* AgSiF5 (C2/c): r2SCAN meta-GGA wavenumber of the highest-lying longitudinal polar phonon 891 cm⁻¹
* SmIrSi3 (I4mm): HSE06 hybrid DFT thermopower of the undoped material at 300 K assuming DOS-proportional scattering 9 μV/K, thermopower of the undoped material at 600 K assuming DOS-proportional scattering 14 μV/K, thermopower of the undoped material at 900 K assuming DOS-proportional scattering 17 μV/K
* La2MgNbO6 (P21/c, monoclinic): r2SCAN meta-GGA mean phonon frequency ⟨ω⟩ for La atoms 125 cm⁻¹, mean phonon frequency ⟨ω⟩ for Mg atoms 335 cm⁻¹, mean phonon frequency ⟨ω⟩ for Nb atoms 238 cm⁻¹, mean phonon frequency ⟨ω⟩ for O atoms 380 cm⁻¹
* Zn(HSeO3)2·2H2O (P21/c, monoclinic), electrons in the conduction band: r2SCAN + spin-orbit coupling thermopower S with 1e+18 carriers/cm³ at 900 K -754 μV/K, thermopower S with 1e+19 carriers/cm³ at 900 K -556 μV/K, thermopower S with 1e+20 carriers/cm³ at 900 K -358 μV/K, thermopower S with 1e+21 carriers/cm³ at 900 K -162 μV/K
* Cd(OH)Cl (P63mc, hexagonal), hole carriers: r2SCAN + spin-orbit coupling thermopower S with 1e+18 carriers/cm³ at 900 K 868 μV/K, thermopower S with 1e+19 carriers/cm³ at 900 K 670 μV/K, thermopower S with 1e+20 carriers/cm³ at 900 K 471 μV/K, thermopower S with 1e+21 carriers/cm³ at 900 K 273 μV/K
* CaMoO4 (I41/amd, tetragonal): r2SCAN meta-GGA ε∞ 3.22, lattice contribution to the static dielectric constant 5.03, n 1.79, Δn 0.084, sub-bandgap reflectance 0.081, electronic dipole polarizability 9.06 Å³ per formula unit [experimental value: CaMoO4 (I41/a): refractive index 1.97; CaMoO4 (powellite, I41/a): size of the birefringence 0.011 (at 589 nm)]
* InOBr (Pmmn, orthorhombic): r2SCAN and r2SCAN+rVV10 wavenumber of the highest-lying longitudinal polar phonon 592 cm⁻¹
* AgGeBO4 (I-4, tetragonal), electrons in the conduction band: r2SCAN + spin-orbit coupling thermopower S with 1e+18 carriers/cm³ at 600 K -468 μV/K, thermopower S with 1e+19 carriers/cm³ at 600 K -274 μV/K, thermopower S with 1e+20 carriers/cm³ at 600 K -107 μV/K